DFT results

| compound | symmetry | system | theory | remark | result |
|---|---|---|---|---|---|
| cubic CoTl$_{2}$LiF$_{6}$ | Fm-3m | (111) surface | r²SCAN | may be polar | surface energy 0.3 J/m² |
| tetragonal Zn$_{5}$Ru | I4 | NSP calculation | r²SCAN | - | formation energy -0.1 eV per atom |
| CsRbZn2MnTe4 | Ima2 | - | r2SCAN+rVV10 with the gap of HSE06, with independent particles | - | film's extinction coefficient k at 248 nm 1.50; film's refractive index n at 248 nm 2.81 |
| tetragonal Pd$_{3}$Ni | I4/mmm | - | r²SCAN | - | largest atomic moment 1.11 μB; magnetisation 0.40 T; size of the spin polarisation at Fermi level 75 %; lead of parallel spins over the best other order 35 meV per magnetic atom |
| orthorhombic Be$_{2}$ZnSe$_{3}$ | Imm2 | - | r2SCAN+rVV10 | - | bulk modulus 76 GPa |
| rhombohedral ZnMoAs$_{2}$ | R3m | (01-15) surface | r²SCAN | perhaps lowered by a distortion | surface energy 1.0 J/m² |
| rhombohedral VNa$_{3}$OS$_{3}$ | R3m | - | r2SCAN+rVV10 | - | magnetic moment 0.0 μB per atom |
| tetragonal Ga$_{2}$Ru$_{4}$NbTi | P4/mmm | - | PBEsol | - | magnetic moment 0.0 μB per atom |